scandium gallium oxide ScGaO3 in R32 by PBEsol -> formation enthalpy -2.74 eV/atom
Bi4SSe5 in Pm by PBE+D3(BJ) -> lattice parameter a 7.141 Å, b-axis lattice constant 4.123 Å, c-axis lattice parameter 9.738 Å, crystallographic density D_x 7.540 g/cm3, average nearest-neighbor distance 2.861 Å, conventional unit cell angle β 104.1 deg
gamma-Ta2Ba4O9 in P6_3/m, neutral Ba vacancy defect (VBa) (site 1 of 3), 30-atom cell, μ_i = μ_i(pure element) by PBEsol -> formation enthalpy 9.15 eV
(10-10)-oriented nickel monoaluminide surface in R-3m, 5.5-Å-thick slab by SevenNet-l3i5 (machine-learned potential) -> γ_surf 1.75 J/m^2
TiMoN2 in P-3m1, (10-10) surface, 5.0 Å film by PBE -> γ_surf 1.77 J/m^2
BiSbI6 in R3 by PBE+D3(BJ) -> volume per atom 41.3 A^3/atom
Bi2Sb2Se3STe2 in Pm, sheet, 2 layers by PBE+D3(BJ) -> cleavage energy 0.41 J/m^2
MgCd4Se5 in R3m by PBE -> formation enthalpy -0.75 eV/atom
InGaSSe in P3m1, sheet, 1 layer by PBE+D3(BJ) -> cleavage energy 0.36 J/m^2
Ru-Co-Al compound RuCoAl2 in P4/mmm, (110)-oriented surface, 10.3-Å-thick slab by PW91 -> near-Fermi-level density of states (DOS, window half-width ≈ 0.2 eV) 0.777 states/eV per atom
LiGaS2 in Pna21, (010) surface, 15.8 Å film by r2SCAN -> IP 6.65 eV
(110)-oriented rock-salt nickel hydride surface, 10.5-Å-thick slab by revPBE -> vacuum work function 3.98 eV
HfZrGe2O8 in I-4, neutral Zr-on-Ge antisite (site 2 of 2), 24-atom cell, from the pure elements by MS2 (remark: doubtful: it includes the strain energy of another functional's geometry) -> formation enthalpy -4.89 eV
Si2GeSn in P3m1, Mg substituting for Sn (MgSn), dopant: Mg, 11.1% by r2SCAN -> near-Fermi-level density of states (DOS, window half-width ≈ 0.4 eV) 0.114 states/eV per atom
Ag3ClF2 in I4/mmm by PBE (remark: doubtful: the cell is unstable against strain in DFT) -> c44 1.25 GPa, Poisson's ratio ν_H in the Hill approximation 0.442
Mg2GeSiO6 in R3, neutral Si-on-Ge antisite, 40-atom cell, from the pure elements by LDA (remark: doubtful: it includes the strain energy of another functional's geometry) -> formation enthalpy -2.80 eV